crystal	symmetry	experiment	theory	remark	result
PdC10N2H8Br2Cl2	P-1, no. 2	-	r²SCAN+rVV10	-	C45 -7.4 GPa; C46 -4.5 GPa; C56 4.4 GPa
Sr3SbBO3	P63/mmc	-	HSE06 hybrid DFT	-	calculated Eg^dir 3.02 eV; calculated electronic band gap Eg with SOC included 2.76 eV; calculated minimum direct band gap with spin-orbit coupling 2.90 eV
Ga2ScY	Amm2, no. 38	-	r2SCAN meta-GGA	-	imaginary part of the interband dielectric function at 3 eV 10; imaginary part of the interband dielectric function at 5 eV 10
Ir2WTi3	P4/mmm, no. 123	-	r2SCAN meta-GGA	-	absorption cross section per particle volume (C_abs/V) for a small sphere immersed in water, 400 to 700 nm 11 μm²/μm³; absorption cross section per particle volume (C_abs/V) for a small sphere immersed in water, 700 to 1350 nm 3.1 μm²/μm³
ReP4	Pbca, no. 61	density = 6.6 g/cm³ (orthorhombic, 298 K, X-ray density)	r2SCAN meta-GGA	-	modulus of elasticity in shear 126 GPa; Young's modulus 302 GPa; ν 0.19; density 6.54 g cm⁻³; hydrostatic bulk modulus 164 GPa; universal elastic anisotropy index 0.34
AlPd2Ti3	Cmmm, no. 65	-	r2SCAN meta-GGA	-	⟨V_Bader⟩(Ti) 11.5 Å^3; ⟨V_Bader⟩(Pd) 22.6 Å^3; ⟨V_Bader⟩(Al) 14.1 Å^3
Zn3PtSr2	Fmmm, no. 69	-	r2SCAN meta-GGA	-	L* value 83; redness (a*) -5; CIE b* 9; colour coordinate C* (CIELAB) 11
WNb2Ta	P4/mmm, no. 123	-	r2SCAN meta-GGA	-	⟨q_Bader⟩(Ta) -0.06 e; ⟨q_Bader⟩(Nb) 0.40 e; ⟨q_Bader⟩(W) -0.75 e
C7H7N3O6	P-1	-	r²SCAN+rVV10	-	minimum hydrogen–nitrogen bond distance d_min 1.02 Å; minimum carbon–hydrogen bond distance d_min 1.08 Å; minimum hydrogen–oxygen bond distance d_min 1.09 Å; minimum oxygen–nitrogen bond distance d_min 1.22 Å; minimum carbon–oxygen bond distance d_min 1.23 Å; minimum carbon–nitrogen bond distance d_min 1.32 Å
Dy2SrO4	Pnma, no. 62	-	HSE06 hybrid DFT	4f levels left out	calculated band-gap energy 5.23 eV
GaCuPd2Sc4	R-3m, no. 166	-	r2SCAN meta-GGA	-	reflectance (λ = 450 nm) 30 %; reflectance (λ = 550 nm) 35 %; reflectance (λ = 633 nm) 44 %; reflectance (λ = 650 nm) 44 %
C7H5FO3	P21/c, no. 14	-	HSE06 hybrid DFT	-	calculated Eg^dir 3.75 eV; calculated electronic band gap Eg with SOC included 3.75 eV